We ran r²SCAN+SOC on Ge5SSeTe3 (Cm, monoclinic) (-1% biaxial strain parallel to (001)) and found that its computed smallest direct gap is 0.851 eV.